First-principles data

| crystal | system | theory | remark | result |
|---|---|---|---|---|
| a bilayer of SnSSe (Se-Sn-S from the bottom) on SnSe2 in AbC CbA stacking | sites lettered from the bottom, anions in capitals, strained to a common lattice | HSE06-D3(BJ) on r2SCAN+rVV10 geometries | not checked against measurements; sensitive to the layer spacing, which this method didn't relax | total energy relative to the AbC AcB stacking 138.36 meV per unit cell |
| aqueous-phase silicon–nitrogen bond scission by two HF in silicon nitride modeled as the Si(NHSiH3)F2-NHSiH3 cluster | explicit solvation by 3 extra waters, 1 molar etchant in preassociated form, associative channel | r2SCAN-D4/SMD//B3LYP-D4 | this method missed its lab check | TS5 Gibbs energy minus the sum of the isolated reactant Gibbs energies (2 H transfers, T = 25 °C) -49.5 kJ mol⁻¹; relative Gibbs energy of intermediate 5 (adduct, 25 °C, separated reactants = 0) -64.4 kJ mol⁻¹; relative free energy of TS6 (Si-N scission, 25 °C, isolated reactants = 0) -21.7 kJ mol⁻¹; free energy of the product complex with respect to the isolated reactants at 25 °C -89.1 kJ mol⁻¹ |